Computed values

AuCl3 in P21/c, +2.25% biaxial strain in the (001) plane by LDA → energy difference ΔE with respect to the unstrained lattice 1.178 meV/atom, avg. in-plane stress (+ = tension) 0.395 GPa
trigonal Al2 C2 Cr1 Ta3 in P3m1, #156 by HSE06 → density of states within about 0.2 eV of the Fermi energy 0.276 states/eV per atom
KSrHfNbO6 in F-43m by WC → average volume per atom 13.2 Å³ per atom
tetragonal Al5 La1 Pd1 in P4/mmm, #123 by r2SCAN → minimum optical phonon frequency ω_min at the Γ point (imaginary modes negative) 120.3 cm⁻¹
NaCN in Cc, at 0.5 GPa by HSE06 → average volume per atom 16.3 Å³ per atom
La2SnBr2 in R-3m, +2% biaxial strain in the (0001) plane by r2SCAN+D3(BJ) → average volume per atom 36.5 Å³ per atom
hexagonal Cs1 S2 Sc1 in P6₃/mmc, #194 by HSE06 → cell parameter a 3.878 angstrom, unit cell dimension c 15.84 angstrom, volumetric mass density 3.895 g/cm^3, avg. NN distance rNN 2.825 angstrom, shortest Cs–X distance (X in the first shell) 3.420 angstrom, longest Cs–X distance (X = first-shell neighbor) 3.420 angstrom
hexagonal Co1 Mn1 Sn2 in P6/mmm, #191, spin-parallel state by r2SCAN (remark: doubtful: the run may have ended in a false, metastable or unconverged electronic or spin state) → magnetization M 0.64 μB/atom
trigonal S3 Se2 Te1 Zr3 in P3m1, #156, +0.8% isotropic strain within the (0001) plane by GFN1-xTB (tight binding) → calculated energy band gap 0.00 eV
rhombohedral ordered In₀.₂Ga₀.₂Al₀.₆Sb in R3m, #160 by HSE06 → cell parameter a 4.411 angstrom, unit cell dimension c 54.04 angstrom, volumetric mass density 4.783 g/cm^3, avg. NN distance rNN 2.680 angstrom, shortest In–X distance (X in the first shell) 2.762 angstrom, longest In–X distance (X = first-shell neighbor) 2.823 angstrom
trigonal C2 Mo3 N3 Ta2 in P3m1, #156 by MACE-MPA-0 (machine-learned potential) → incompressibility 345 GPa
AlB2Sb3 in P63mc by PBEsol → density of states within about 0.4 eV of the Fermi energy 0.189 states/eV per atom
rhombohedral Cd2 Pb3 S3 Te2 in R3m, #160, [11̄00] axis strained uniaxially by +3% by HSE06 → average volume per atom 27.6 Å³ per atom
orthorhombic Cs3 Nb1 O4 in Imm2, #44, -1.5% isotropic strain within the (001) plane by r2SCAN → average volume per atom 25.6 Å³ per atom
β-PbO in Pbcm by revTPSS (remark: doubtful) → hole effective mass mh* harmonically averaged over directions 2.146 m_0
monoclinic O5 Se1 Sn1 in C2/c, #15, external pressure of 6 GPa by DSH → calculated energy band gap 5.57 eV
monoclinic ordered Cs₀.₅Rb₀.₅Cu₂Cl₂I in Pm, #6 by LDA → calculated smallest valence-to-conduction band gap at the same k-point 1.783 eV
orthorhombic C₄H₁₀NO₅Re in Pca2₁, #29, external pressure of 1 GPa by HSEsol+SOC (remark: doubtful) → me* 7.88 m_0
monoclinic C₄H₉N₅ in C2/c, #15, biaxially strained by -1.5% in the (001) plane, cell otherwise fixed by B3PW91 → calculated energy band gap 7.26 eV
BiScO3 in Pcca by PBEsol → E_f -2.39 eV per atom
PbAs2O6 in P-31m by rSCAN → hole effective mass mh* harmonically averaged over directions 0.608 m_0
trigonal Hf2 S2 Se4 V1 in P3̄m1, #164, [0001] axis strained by +1.6%, remaining dimensions unchanged by LDA → calculated energy band gap 0.00 eV
tetragonal Hf1 Se3 Sr1 in I4/mcm, #140 by MS0 → average volume per atom 26.8 Å³ per atom
cubic Cr1 Ru3 in Pm3̄m, #221, [001] axis strained uniaxially by +0.8% by PET-OMat-S (machine-learned potential) → average volume per atom 13.4 Å³ per atom
tetragonal ordered In₀.₂₅Ga₀.₅Al₀.₂₅Sb in P4̄2m, #111 by SOGGA11 (remark: doubtful: the gap is so narrow that the bands may be inverted) → me* 0.05 m_0
orthorhombic Cd1 Hg2 Se6 Zn3 in Pmm2, #25 by WC (remark: doubtful: it includes the strain energy of another functional's geometry) → E_f -0.46 eV per atom
tetragonal Co1 Ni9 Pt2 in P4/mmm, #123, [100] axis strained uniaxially by +0.8% by PBEsol → calculated energy band gap 0.00 eV
orthorhombic ordered In₀.₄Ga₀.₆P in Imm2, #44, -1.6% isotropic strain within the (100) plane by DD-RSH-CAM → calculated smallest valence-to-conduction band gap at the same k-point 2.038 eV; vs experimental value: In0.4Ga0.6P (alloy, F-43m): optical gap 1.85 eV (continuous film 3-3.5 nm thick on GaP(111), ion-implanted and annealed, light absorption edge extrapolation)
cubic ordered NaTa₀.₇₅Nb₀.₂₅O₃ in Im3̄m, #229 by r2SCAN → E_f -2.87 eV per atom
monoclinic As2 Br2 Se1 Te1 in Pm, #6, Pm configuration, 62% heteroatomic pairs by rVV10 → average volume per atom 30.0 Å³ per atom
rhombohedral S8 Sn1 Ti3 in R3̄m, #166 by r2SCAN+D3(BJ) → average volume per atom 20.6 Å³ per atom
monoclinic Au1 Co2 In3 Ni4 in Pm, #6, +0.75% isotropic strain within the (001) plane by PBEsol → longest Co–X distance (X = first-shell neighbor) 3.033 angstrom, strain component in the direction normal to (001) -1.062 %